Computed values

| Crystal | System | Theory | Filled surface-state position with respect to the VB maximum [eV] | Scalar surface stress ½ Tr f (positive if tensile) [N/m] |
|---|---|---|---|---|
| pyrite-type OsS2 | (110) slab, terminated by S over Os2S2 | r²SCAN | 0.30 | 0.1 |